First-principles data

Formula	Case	Method	Remark	Result
InGaZnO4 (amorphous, low density, 5.53 g/cm³)	O atom (bonded to 1 Ga and 3 Zn at 1.93 to 2.02 Å), pristine, quenched model 7	DFT (r2SCAN)	such values missed their lab check; a learned potential made the glass	¹⁷O quadrupolar coupling constant C_Q 2.21 MHz; quadrupolar asymmetry parameter ηQ 0.41
In-Ga-Zn oxide (amorphous, 2:1:1 metal atomic ratio)	O atom (bonded to 1 In, 2 Ga and 1 Zn; 2.78 Å from the defect) at an O vacancy (charge 0; the missing O was bonded to 2 Ga and 1 Zn; nearest metals Zn at 1.5 Å, Ga at 1.6 Å, Ga at 2.3 Å, Ga at 2.5 Å and Ga at 3.4 Å)	HSE06 on r²SCAN geometries	such values missed their lab check; a learned potential made the glass	¹⁷O quadrupolar coupling constant C_Q -3.35 MHz
In-Ga-Zn oxide (amorphous, 2:2:1 metal atomic ratio)	O atom (bonded to 3 Ga at 1.88 to 1.91 Å), pristine, quenched model 1	HSE06 on r²SCAN geometries	such values missed their lab check; a learned potential made the glass	¹⁷O quadrupolar coupling constant C_Q 5.99 MHz
In-Ga-Zn oxide (amorphous, 2:3:1 metal atomic ratio)	O atom (bonded to 1 In and 2 Ga at 1.83 to 2.24 Å), pristine, quenched model 2	DFT (r2SCAN)	such values missed their lab check; a learned potential made the glass	¹⁷O quadrupolar coupling constant C_Q 5.77 MHz; quadrupolar asymmetry parameter ηQ 0.35